trigonal TaMoS<sub>3</sub>Se (P3m1, no. 156), neutral tantalum vacancy defect (Vac<sub>Ta</sub>), 24-atom supercell, referenced to the pure elements by r2SCAN+D3(BJ) => E<sub>f</sub> 4.28 eV
tetragonal Al<sub>2</sub>AsSb (P-4m2, no. 115), neutral aluminum vacancy defect (Vac<sub>Al</sub>), 32-atom supercell, referenced to the pure elements by MACE-MPA-0 (machine-learned potential) => E<sub>f</sub> 1.96 eV